## RuTmGe in Pnma
r²SCAN results
G: 52.9 GPa
tensile modulus: 141 GPa
Poisson's ratio ν: 0.33
density ρ: 10.5 g/cm³
B: 140 GPa
universal elastic anisotropy index: 0.33

## Pt<sub>2</sub>CoNb in P4/mmm
r²SCAN results
number of 4d electrons per niobium atom in filled states: 4.2
centre of gravity of the occupied Nb 4d states with respect to the Fermi energy: -3.67 eV
number of 3d electrons per cobalt atom in filled states: 7.8
centre of gravity of the occupied Co 3d states with respect to the Fermi energy: -2.39 eV
number of 5d electrons per platinum atom in filled states: 8.8
centre of gravity of the occupied Pt 5d states with respect to the Fermi energy: -4.51 eV

## Zn<sub>2</sub>ZrMg in P4/mmm
r²SCAN results
unscreened Drude plasma frequency ħω_p: 5.02 eV
lowest of the three principal unscreened plasma energies: 3.74 eV
lowest bulk plasmon energy: 14.56 eV
percentage of solar radiation absorbed by an opaque slab: 46 %
light transmittance τ<sub>v</sub> of a 10 nm layer: 31 %
width of the hyperbolic frequency range: 0.00 eV

## Hf<sub>4</sub>C<sub>3</sub>As in P6<sub>3</sub>/mmc
r²SCAN results
atomic volume: 14.1 Å³/atom

## Al<sub>2</sub>Fe<sub>3</sub>Si in P6<sub>3</sub>/mmc
r²SCAN results
relative change in magnetic moment per unit volumetric strain, (dM/M)/(dV/V): 1.80
B: 135 GPa

## Bi2SeS2 in R-3m
GW (G0W0@r2SCAN) results
calculated minimum direct energy gap: 1.35 eV
renormalisation factor Z at the valence-band maximum: 0.74
Z factor at the conduction band edge: 0.79
calculated fundamental gap including spin–orbit effects: 0.66 eV
calculated minimum vertical band gap in the presence of SOC: 0.66 eV

## In<sub>3</sub>Ni<sub>2</sub> in P-3m1
r²SCAN results
real part of the dielectric constant at a wavelength of 633 nm: 2.2
absorptive part ε<sub>2</sub> of the complex permittivity for 633 nm light: 21

## Ca<sub>2</sub>BO<sub>3</sub>Cl in P2<sub>1</sub>/c
r²SCAN results
formation energy per atom: -3.08 eV per atom

## TlCsCO<sub>3</sub> in C2/m
r²SCAN results
m* of holes at 13° from the normal to (001): 4.5 m_e
m<sub>h</sub>* (∥ b): 4.8 m_e
hole effective mass m<sub>h</sub>* at 13° from [100]: 21 m_e

## AlCs<sub>3</sub>O<sub>3</sub> in P2<sub>1</sub>/c
r²SCAN results
V<sub>zz</sub> at the Al nucleus: 2.96 ×10²¹ V/m²
asymmetry parameter of the electric field gradient at Al: 0.32
modulus of the aluminum nuclear quadrupole coupling e²Qq/h: 10.5 MHz
maximum aluminum nuclear quadrupole resonance (NQR) frequency: 3.08 MHz

## C<sub>2</sub>H<sub>6</sub>O<sub>2</sub>N<sub>4</sub> in P2<sub>1</sub>/c
r2SCAN+rVV10 shifted to the HSE06 gap results
refractive index at 589 nm in a direction 18° from the a axis: 1.56
refractive index n<sub>b</sub> at 589 nm: 1.81
index of refraction at 589 nm for light polarized 11° from the c-axis: 1.94

## La<sub>4</sub>AsTe<sub>3</sub> in Cmmm
r2SCAN+rVV10 results
imaginary part of the interband dielectric function at 3 eV: 4.1
imaginary part of the interband dielectric function at 5 eV: 9.3

## TiNiB3 in Cmcm
r²SCAN results
minimum B–B interatomic distance: 1.74 Å
closest Ni–B contact distance: 2.06 Å
closest Ti–B contact distance: 2.34 Å

## Ga<sub>2</sub>Ba<sub>5</sub>N<sub>4</sub> in Cmce
r2SCAN+rVV10 results
stiffness coefficient c<sub>44</sub>: 23.0 GPa
stiffness coefficient c<sub>55</sub>: 13.2 GPa
stiffness coefficient c<sub>66</sub>: 17.4 GPa

## double perovskite Sc<sub>2</sub>MnNiO<sub>6</sub>
r2SCAN+U results
μ<sub>0M</sub>: 0.59 T

## AgPd<sub>3</sub>Mg<sub>4</sub> in R-3m
r²SCAN results
atomic volume: 16.3 Å³/atom